Calculated properties

a-SiC:H with 42 at.% H (modeled as Si40C44H60), one He atom, bottleneck site of one supercell, within a ring formed by 14 Si and 14 C atoms, centred 1.23 Å from the closest atom of the undistorted network, shortest contact He···H = 1.78 Å
functional: PBE0-D3(BJ) on r2SCAN+rVV10 geometries
remark: not checked against measurements; the glass is a bond-switching model
permeation energy barrier ΔE_perm (top of the easiest pathway through the glass, with the free gas as zero): 0.55 eV
migration energy Em (deepest site to the peak of the lowest-barrier path across the glass): 0.57 eV

a-Si3N4 with 4.3 NH2/nm² and 4.3 NH/nm², reaction MoOF4 → MoOF3* + F* (opening one of the surface's Si-N bonds), simulation cell cross-section 1.16 nm²
functional: rev-vdW-DF2//r2SCAN+rVV10
remark: r2SCAN+rVV10 missed its lab check on barriers; its edge-sharing tetrahedra may be unusually reactive; one patch of a glass that a learned potential made; the slab has a lower form
ETS − E(separated reactants): -0.67 eV

a-SiN:H with 20 at.% H (Si44N62H26 model), reaction Si-H + H2 → Si-H + H2 of one molecule with one Si-H bond, attack at Si bearing 1 H and 3 N, leaving H attached to 1 Si, at one 1.47 Å bond selected for a low-energy product
functional: r2SCAN+rVV10
remark: not checked against measurements; the glass is a bond-switching model
insertion energy of the intact molecule from the gas phase to a site beside the bond in the empty glass: -0.14 eV

cubic copper (Cu) (#225), H_i migration, H2 pressure of 1 bar, dilute-solution approximation, neglecting tunneling and compound formation
functional: PBEsol + harmonic transition-state theory on rescaled r2SCAN geometries and vibrations
remark: the same calculation in r2SCAN missed its lab check on activation energies
base-10 logarithm of the permeability in atoms per meter per second at 100 °C: 9.7
base-10 logarithm of the permeability in atoms per meter per second at 400 °C: 14.1
base-10 logarithm of the permeability in atoms per meter per second at 800 °C: 16.1

wurtzite zinc oxide, sodium on the zinc site adjacent to a vacant oxygen site (NaZn–VO), charge +1, atom: Na with 3 O at 2.15 to 2.18 Å, part of the defect
functional: r2SCAN ΔSCF
remark: such values missed their lab check, which had only other elements
Na 1s core-level binding energy shift relative to substitutional Na on the Zn site in charge state -1: 1.86 eV
initial-state component of the Na 1s XPS chemical shift, referenced to sodium substituting for zinc in the -1 charge state: 1.78 eV
core-hole screening contribution to the Na 1s binding-energy shift with respect to substitutional Na_Zn with charge -1: 0.08 eV

cleavage of hydrogen from surface-bound SiH3F, with SiH2F and H both staying adsorbed, on NiSi2(111) terminated by silicon
functional: rev-vdW-DF2
remark: this method missed its lab check
activation barrier relative to the adsorbed reactant: 0.73 eV
ETS relative to the gas-phase reactant: 0.48 eV

α-AlF3 (01-12) surface with one additional AlF3 unit on it, reaction Al(NMe3)* + 3 F* → AlF3(NMe3)(g) at the added Al atom (originally bonded to 5 F), 1.92 nm^2 surface supercell
functional: r2SCAN+rVV10
remark: not checked against measurements; a state may be metastable
etch product desorption energy: 2.62 eV

water attack on cluster-modeled SiCN (Si(NH2)3-CH2SiH3) with Si-C bond rupture in aqueous solution, microsolvated by 3 additional waters, in pure water, associative channel
functional: ωB97M-V/SMD//B3LYP-D4
remark: this method missed its lab check
reactant complex (RC) electronic energy relative to infinitely separated reactants: -42.3 kJ/mol
electronic energy of TS1 (Si–O bond formation) relative to the isolated reactants: 25.8 kJ/mol
electronic energy of formation of the first intermediate (adduct) from the isolated reactants: -67.3 kJ/mol
electronic energy of the second transition state relative to the separated reactants (Si-O forms and 2 H transfers): 8.3 kJ/mol
electronic energy of the second intermediate (adduct) relative to the isolated reactants: -63.6 kJ/mol
electronic energy of transition state 3, where the silicon–carbon bond breaks and hydrogen is transferred, relative to infinitely separated reactants: 41.8 kJ/mol